| Formula | Case | Functional | Remark | Ru 3d5/2 binding energy (referenced to the Fermi level, calibrated to one measured line) [eV] | Ru 3d5/2 relative binding energy (substrate line set to zero) [eV] |
|---|---|---|---|---|---|
| clean Ru(0001) surface | surface Ru atom (bonded to 9 Ru, and to C of the adsorbate; level with the adsorbate-free surface's top heavy atom) beside intact adsorbed ZrCp(NMe2)3, adsorbed at a surface density of 0.99 × 10¹⁴ per cm² | RPBE ΔSCF on r²SCAN+rVV10 geometries | its lab check passed, but had no case like this; partly dissociated, with a bond stretched by over 18% | 279.59 | -0.41 |